Within r²SCAN+rVV10, H adsorbed on clean Si(111)-2×2 (adatom and rest-atom structure), 5.2 atoms/nm² (1.53 nm² cell) (remark: a rebuilt layer, which a real surface needn't reach; this method missed its lab check on level shifts) is found to have a highest occupied level of the slab (relative to vacuum) of -5.01 eV and a lowest unoccupied level of the slab (relative to vacuum) of -3.90 eV. Within r²SCAN+rVV10, the etch step (*O)SiF3 + HF(g) + HF(g) → *OH + HF(g) + SiF4(g) (HF breaking the last Si-O back bond, with a second HF as the proton's relay; once the site has reacted with 1 HF) on F-covered SiO2(0001) (α-quartz, 9.7 F/nm²) (1.44 nm² cell) (remark: one edge is a state of the slab's back) is found to have a highest occupied level of the slab (before the step, relative to vacuum) of -9.24 eV, a lowest unoccupied level of the slab (before the step, relative to vacuum) of -2.67 eV, a highest occupied level of the slab (after the step, with any gaseous product gone, relative to vacuum) of -9.00 eV and a lowest unoccupied level of the slab (after the step, with any gaseous product gone, relative to vacuum) of -2.51 eV. The etch step Br2(g) → Br (on 1 N) + Br (on 1 Si), with the surface's N-Si parted (Br2 breaking its Br-Br bond) on β-Si3N4(10-10) (clean surface) (1.32 nm² cell) was studied in r²SCAN+rVV10, where its highest occupied level of the slab (before the step, relative to vacuum) equals -5.13 eV, its lowest unoccupied level of the slab (before the step, relative to vacuum) equals -3.27 eV and its change in the cell's outward dipole (with the products adsorbed, from the surface before the step) equals 0.13 e Å.